1. Pb2HgS3 in C2/m: r²SCAN+SOC average electron effective mass 0.22 m₀
2. InGa4AlSb6 in Cm: r2SCAN average electron effective mass 0.06 m₀
3. CaMgSbI in R-3m, two-dimensional structure, 1-layer: rVV10 average electron effective mass 0.27 m₀
4. SrCaMgAsSb in Cmc21: r2SCAN average electron effective mass 0.32 m₀